First-principles data

crystal; symmetry; case; functional; remark; result
0.25 ML O(hcp)/Ru(0001) in the (2×2) phase; -; "reaction Ru(dmbd)(CO)3 → Ru(dmbd)(CO)2* + CO* (dissociative adsorption; dmbd = 2,3-dimethylbutadiene), 1.01 nm² cell"; r2SCAN+rVV10; this method missed its lab check on barriers; "activation energy with respect to the adsorbed reactant 0.80 eV; apparent activation energy (TS relative to the separated reactants) -2.93 eV; activation energy of the reverse reaction 0.71 eV"
amorphous InGaZnO4 (cooled at 3 K/ps); -; "Ga atom (with a share of the trapped electrons; neighbours O at 1.88, 1.90 and 1.91 Å; nearest metal In at 2.66 Å; 3.06 Å from the defect) at interstitial H (charge -1; as a hydroxyl; nearest metals Ga at 2.4 Å, Zn at 2.5 Å, Zn at 2.9 Å, Zn at 2.9 Å and Ga at 3.1 Å)"; LAK on r2SCAN geometries; "such values missed their lab check; a learned potential made the glass; metals trap two of the electrons, and in HSE06 such forms are almost never as stable as charge +1"; "gallium-71 quadrupolar coupling C_Q 28.7 MHz; electric-field-gradient (EFG) asymmetry η 0.12"
Sn-substituted Ruddlesden-Popper Sr3Ti2O7 (2 Sn on Ti sites per 2 f.u.); -; lowest arrangement found, stress-free, space group P21/m, the ideal Ruddlesden-Popper cell's axes a ≤ b; PBEsol on r2SCAN+rVV10 geometries; not checked against measurements; "average Born effective charge of Ti along the a axis 5.91 e; mean Born effective charge Z*_bb of Ti 5.91 e; avg. Ti Born effective charge (BEC, cc component) 5.50 e; average Born effective charge of O along the a axis -2.61 e; mean Born effective charge Z*_bb of O -2.61 e; avg. O Born effective charge (BEC, cc component) -2.51 e"
α-quartz silica; #154; complex of a gallium atom occupying a silicon lattice site and a nitrogen atom occupying an oxygen lattice site, charge +1, spin 1/2, about C1 symmetry, nucleus: Ga with 3 O at 1.74 to 2.06 Å and 1 N at 1.95 Å, part of the defect, 1.95 Å from the atom with the most spin; PBEsol on HSE06 geometries; the isotropic part lacks core polarization; "A_iso(⁶⁹Ga) -91.0 MHz; anisotropic part (A∥ − a_iso)/2 of the ⁶⁹Ga hyperfine interaction -2.50 MHz"
a free-standing (111) film of 5 cation layers cut from monoclinic (P21/c) ZrO2; -; with 1 × (3 O replaced by 2 N) on each face per 49 Å² cell; r2SCAN+rVV10; not checked against measurements; "effective coordination number (ECoN) of cation layer 1, counted from the surface (average of the two surfaces) 5.1; effective coordination number (ECoN) of cation layer 2, counted from the surface (average of the two surfaces) 6.5; effective coordination number (ECoN) of cation layer 3, counted from the surface (average of the two surfaces) 6.7"
layer of adsorbed CO on Ni/Si-terminated NiSi(010) (lattice parameters b < a < c); -; 1.16 nm² cell; RPBE//rev-vdW-DF2; not checked against measurements; "average adsorption energy per adsorbate at a coverage of 12.1 nm⁻² (negative if bound) -0.40 eV; average adsorption energy per adsorbate at a coverage of 13.9 nm⁻² (negative if bound) -0.22 eV"
t-phase ZrO2 (P42/nmc) with 18.8% Sm (cation-site basis) and 4.69% compensating O vacancies (O-site basis); -; stress-free, one quasi-random Zr26Sm6O61 cell; DFT-HSE06; "the same calculation in r2SCAN+rVV10 missed its lab check; the tetragonal cell is distorted, and is tetragonal only on average; the cell is held, and may deform if free; nearer to cubic than to tetragonal"; "tr(ε^S)/3 (static, relative) 33.0; smallest principal component of the clamped static dielectric tensor 29.3; intermediate principal static κ at fixed strain 33.1; largest eigenvalue of the static dielectric tensor at fixed strain 36.5"
211 MAX phase AlTi2C; -; -; RPBE; not checked against measurements; "ballistic conductance per unit area across the (0001) plane 0.172 ×10¹⁵ S/m²; ballistic conductance per unit area across the (10-10) plane 0.524 ×10¹⁵ S/m²; ballistic conductance per unit area across the (11-20) plane 0.500 ×10¹⁵ S/m²; ballistic conductance per unit area across the (10-11) plane 0.520 ×10¹⁵ S/m²; ballistic conductance per area, mean over all planes 0.435 ×10¹⁵ S/m²"